Q: What does DFT-r2SCAN give for CoSi$_{2}$ in #225 (fluorite type, negative pressure of −2 GPa, shear on (001) toward [110], other stresses free to relax, stress and strain taken from the dilated cell) (remark: the structure may change to another form before the highest stress; past the first instability in r2SCAN)?
A: The minimum Co–Si distance at maximum stress among atoms that are neighbors in the unstrained crystal is 2.19 Å, the d$_{max}$(Co–Si) at peak stress over pairs that are neighbors at zero strain is 2.68 Å, the shortest Si–Si bond length at peak stress among bonds present in the unstrained crystal is 2.42 Å and the largest separation of initially neighboring silicon atoms at the highest stress reached is 3.05 Å.